{"compound": "1T-tin diselenide", "system": "at 2 gigapascals", "observed": "SnSe2 (P-3m1) at ambient pressure: band gap 1.0 eV", "method": "DD-r2SCANH", "theoretical bandgap energy [eV]": 1.14}
{"compound": "SrIn₂SnO₆ (strontium indium tin oxide)", "space_group": "R3̄", "method": "DFT-LDA", "remark": "doubtful", "directionally averaged hole effective mass (harmonic mean) [m_e]": 2.117}
{"compound": "Cs₂N₃I", "space_group": "P4/mbm", "method": "HSE", "remark": "doubtful", "directionally averaged hole effective mass (harmonic mean) [m_e]": 1.560}
{"compound": "CsNa₂CuO₂ (cesium sodium copper oxide)", "space_group": "I4/mmm", "method": "r²SCAN", "cell volume per atom [Å³ per atom]": 17.6}
{"compound": "ScPdAu4", "space_group": "C2/m", "method": "GGA-PBEsol", "formation energy [eV/atom]": -0.50}
{"compound": "In7AlP8", "space_group": "R3m", "method": "HSE", "theoretical bandgap energy [eV]": 1.57}
{"compound": "Fe₆Co₂NiSi₃ (iron cobalt nickel silicide)", "space_group": "Imm2", "method": "DFT-LDA", "density of states within about 0.4 eV of the Fermi energy [states/eV per atom]": 0.740, "spin polarisation near the Fermi level [%]": -22.21, "maximum local spin moment [μB]": 2.595}
{"compound": "NaLuPo₂", "space_group": "R3̄m", "method": "PET-MAD-S 1.6 (machine-learned potential)", "remark": "without LO-TO splitting", "highest phonon wavenumber at q = 0 (without LO–TO splitting) [cm-1]": 132}
{"compound": "LaGd₂In₃ intermetallic", "space_group": "P4/mmm", "method": "r²SCAN", "transverse wave speed cT in a polycrystalline solid [km s⁻¹]": 1.952, "θD from the mean sound velocity [K]": 213.1}
{"compound": "Na₂MgCl₄ (sodium magnesium chloride)", "space_group": "Cmmm", "method": "r2SCAN+D3(BJ)", "cell volume per atom [Å³ per atom]": 23.3}
{"compound": "Hg3MgS4", "space_group": "P-43m", "method": "PET-OMAD-S (machine-learned potential)", "formation energy [eV/atom]": -0.49}
{"compound": "MoIr₅ intermetallic", "space_group": "Cmmm", "system": "at 16 gigapascals", "method": "HSE", "theoretical bandgap energy [eV]": 0.00}